Simulation summary

Task: estimate the r2SCAN result for Ga₅Cu₂Ca (space group Immm) (remark: metallic, and in good metals electrons carry most of the heat).
Answer: bulk/shear modulus ratio 1.84, longitudinal speed of sound 4.62 km s⁻¹, transverse wave speed c_T 2.59 km s⁻¹, average sound velocity 2.89 km s⁻¹, Debye temperature θ_D 334 K and lower limit of lattice thermal conductivity 0.82 W/m-K